Calculations on Au$_{3}$Sb$_{4}$Y$_{3}$ in I$\bar{4}$3d with r²SCAN yield a calculated E$_{g}$ (direct) of 0.889 eV.
Calculations on MnO$_{3}$P in C2/m with HSE yield a calculated E$_{g}$ (direct) of 5.150 eV and a maximum spin magnetic moment on a single atom of 4.564 μ_B.
With HSE03, we obtain for BaAg2ZrTe4 in Cmm2 (+1% uniaxial strain along [100]) a calculated E$_{g}$ (direct) of 2.013 eV.
With r2SCAN+D3(BJ), we obtain for Ga$_{4}$In$_{4}$S$_{3}$Se$_{5}$ in P3m1 a calculated E$_{g}$ (direct) of 1.016 eV.